Computed values

crystal, symmetry, system, theory, remark, ω_max(Γ) [1/cm]
RbZn4As3, P4/mmm, +0.75% biaxial strain in the (001) plane, r2SCAN meta-GGA, without LO-TO splitting, 229